Simulation summary

Hf$_{2}$TiSiO$_{8}$ (Cmm2, #35), biaxially strained by -2% in the (100) plane; DFT (PBE); unit cell dimension a: 6.600 Å; lattice parameter b: 6.483 Å; lattice constant c: 5.985 Å; D$_{calc}$: 7.274 g/cm³; mean distance to the closest neighbouring atom: 1.882 Å; minimum distance from Si to its nearest neighbors: 1.804 Å
α-LiFeO2-type lithium indate; AM05; volume per atom: 11.2 Å³/atom
TiWRu$_{3}$Ni$_{3}$ (Pmm2, #25), biaxially strained by +3% in the (100) plane; DFT (PBE); DOS near E$_{F}$ (about ±0.2 eV): 1.011 states/eV per atom; strain energy: 16.55 meV atom⁻¹; mean in-plane stress (negative in compression): 6.227 GPa
Ti$_{3}$VCo$_{8}$ (R3m, #160); DFT (PBE); E$_{f}$: -0.23 eV per atom
ordered AlP$_{0.8}$As$_{0.2}$ (I$\bar{4}$m2, #119); LAK; volume per atom: 21.3 Å³/atom
In$_{6}$P$_{5}$As (P3m1, #156); PBE+D3; E$_{f}$: -0.28 eV per atom
Li$_{2}$BiNbO$_{6}$ (R3, #146), [0001] axis strained uniaxially by +0.5%; DFT (PBEsol) (remark: doubtful); directional harmonic mean hole mass ⟨1/m$_{h}$*⟩⁻¹: 2.255 mₑ
CsI (Fm-3m); DFT (LDA); m$_{e}$*: 0.31 mₑ; vs experiment: CsI (CsCl type, Pm-3m): electron mass 0.96 m_e (polaron mass)
MnPtSb (F-43m); DFT (PBE); θ$_{D}$ from the mean sound velocity: 208.4 K
ordered Hf$_{0.5}$Zr$_{0.5}$N (P4/mmm, #123), [110] axis strained uniaxially by -1.5%; DFT (PBE); calculated energy band gap: 0.00 eV
HfZr$_{5}$N$_{6}$ (C2/m, #12), +1.5% uniaxial deformation along [010], cell otherwise fixed; CHGNet 0.3.0 (machine-learned potential); strain energy: 2.183 meV atom⁻¹; uniaxial stress σ (positive in tension): 3.922 GPa
TaMo (Cmmm, #65), under biaxial strain of +2.25% in the (100) plane, other dimensions fixed; PW91; calculated energy band gap: 0.00 eV